crystal & symmetry & case & observed & method & remark & result \\
\hline
ordered W$_{1.5}$Mo$_{0.5}$Ru & P4/mmm, tetragonal & - & - & SCAN & - & mean atomic volume 15 Å^3/atom \\
Cu$_4$LiNa$_3$S$_4$ & C2/m, monoclinic & - & - & DFT-PBEsol & - & bulk modulus B$_0$ 53 GPa \\
Zn$_3$As$_2$O$_8$ & P$\bar{1}$, triclinic & - & - & DFT-PBEsol & - & ΔH$_f$ -1.4 eV atom⁻¹ \\
Hf$_3$S$_5$Te & P31m, trigonal & - & - & r²SCAN+rVV10 & - & hole effective mass m$_h$* harmonically averaged over directions 0.395 m_0 \\
AuCs$_2$Br & P4/mmm, tetragonal & - & - & BEEF-vdW & - & mean atomic volume 45 Å^3/atom \\
Al$_5$Ag & Pmmm, orthorhombic & - & - & DFT-HSE06 & - & ΔH$_f$ 0.0 eV atom⁻¹ \\
WVS3Se & P3m1 & +0.5% biaxial strain in the (0001) plane & - & r²SCAN-L & - & electronic DOS in a window of about ±0.2 eV centered on the Fermi energy 0.261 states/eV per atom; spin polarization near the Fermi level -72.02 %; highest spin moment of any atom 0.913 μ_B \\
Ti2WCu & P4/mmm & - & - & HSE03 & - & electronic DOS in a window of about ±0.2 eV centered on the Fermi energy 0.785 states/eV per atom; mean Fermi speed 4.114 10⁵ m/s \\
SrEuIr4Ge4 & Cmmm & - & - & DFT-HSE06 & - & bulk modulus B$_0$ 112 GPa \\
ordered Hf$_{0.5}$Zr$_{0.5}$O$_2$ & Cmmm, orthorhombic & - & - & DFT-HSE06 & - & calculated band gap 5.2 eV \\
TiTeSe$_4$ & C2/m, monoclinic & in the ZrTeSe$_4$ lattice & - & r²SCAN+D3(BJ) & without LO-TO splitting & highest-frequency Γ mode without LO–TO splitting 245 cm^-1 \\
Zn$_4$HfY$_3$ & P4/mmm, tetragonal & - & - & DFT-PBEsol & - & ΔH$_f$ -0.3 eV atom⁻¹ \\
Zn2SeCl2 & P-3m1 & on the lattice of Zn2SCl2 & - & DFT (LDA) & - & lowest zone-centre optic mode frequency (negative when imaginary) 86.55 cm^-1 \\
Ni$_3$Si & P6$_3$/mmc, hexagonal & - & Ni3Si (Pm-3m): formation enthalpy -149 kJ/mol (298 K) & DFT-HSE06 & doubtful: it includes the strain energy of another functional's geometry & ΔH$_f$ -0.4 eV atom⁻¹ \\
CsCuCdS2 & Cmme & - & - & DFT-r2SCAN & without LO-TO splitting & highest-frequency Γ mode without LO–TO splitting 392 cm^-1 \\
Bi$_2$SrO$_6$ & P$\bar{3}$1m, trigonal & - & - & DFT-HSE06 & - & calculated lowest direct band-gap energy E$_{dir}$ 2.850 eV \\